Calculated properties

[LDA] Rb2MgH4 (I4/mmm): calculated energy gap = 2.97 eV
[r2SCAN] Cs2NaNbOF5 (I4mm): atomic volume = 17.4 Å^3/atom
[r2SCAN] copper(I) dicyanamide (CuC2N3) (Pnma) (remark: doubtful): effective mass of electrons = 0.62 m₀
[r²SCAN+D3(BJ)] FeGaI6 (Cm): calculated energy gap = 1.06 eV
[PET-OMat-S (machine-learned potential)] V7W5 (Cmmm): isotropic shear modulus μ (Hill approximation) = 52.43 GPa, E_VRH = 145.7 GPa, Poisson's ratio (Voigt–Reuss–Hill average) = 0.389, aggregate compressional wave velocity V_P = 4.886 km/s, polycrystalline transverse sound velocity = 2.081 km/s, elastic Debye temperature θ_D = 286.7 K
[BEEF-vdW] Ru2Al2Co (R3m), lattice parameters set to Ru2Rh2Co values: electronic density of states near the Fermi level (within about 0.2 eV) = 0.917 states/eV per atom, spin polarization around the Fermi energy = -3.26 %, largest atomic spin magnetic moment = 0.858 Bohr magnetons
[HSE06+D3] carbonyl sulfide (COS) (R3m): bulk modulus K = 5 GPa
[MACE-MPA-0 (machine-learned potential)] MoPd4 (I4/m): formation energy per atom = -0.09 eV/atom
[HSE06@PBE] AlSn2NbO6 (Amm2): calculated energy gap = 2.83 eV
[r²SCAN+D3(BJ)] SrBi4O6Br2 (I4/mmm): c33 = 35.44 GPa, c44 = 23.67 GPa, Poisson's ratio (Voigt–Reuss–Hill average) = 0.234
[PET-OMat-S (machine-learned potential)] Pt4Ni3PdAu4Ga4 (I4mm): atomic volume = 14.9 Å^3/atom
[MACE-MPA-0 (machine-learned potential)] Sc2S2Se (Immm): formation energy per atom = -1.84 eV/atom